According to HISS, O interstitial near the amorphous HfO₂/amorphous Al₂O₃ interface (0.1 Å into the amorphous Al2O3 from interface 2, bonded to 1 Al + 2 Hf + 1 O at charge 0, bonded to 1 Al + 2 Hf at charge -2) (remark: one site in one model; not converged with the cell's size; the same calculation in HSE06 missed its lab check) has an Et − Ev (0/-2), a-HfO₂ of 2.17 eV. According to HISS, an O vacancy with added H and F near the interface of amorphous HfO2 on amorphous SiO2 (0.3 Å into the amorphous HfO2 from interface 1) (remark: one site in one model; the same calculation in HSE06 missed its lab check) has an Et − Ev (+2/0), a-HfO₂ of 3.50 eV.